First-principles data

formula, space group, functional, remark, "energy of mixing ΔE_mix (reference states: AuCuSn2 and PdCuSn2, both in space group R3) [meV/atom]"
PdAu2Cu3Sn6, "R3, #146", r²SCAN, doubtful, -11.29